compound	case	method	Ru 3d5/2 binding energy (referenced to the Fermi level, calibrated to one measured line) [eV]	Ru 3d5/2 binding energy shift relative to the substrate peak [eV]
clean Ru(0001)	surface Ru atom (bonded to 9 Ru, and to C of the adsorbate; level with the adsorbate-free surface's top heavy atom; one of 3 alike) beside intact adsorbed CH3, adsorbed at a surface density of 0.99 × 10¹⁴ per cm²	RPBE ΔSCF on r2SCAN+rVV10 geometries	279.78	-0.21